r2SCAN meta-GGA predicts that YV$_{3}$O$_{9}$ in C222$_{1}$ has an electronic contribution to the dielectric constant from r2SCAN of 3.84.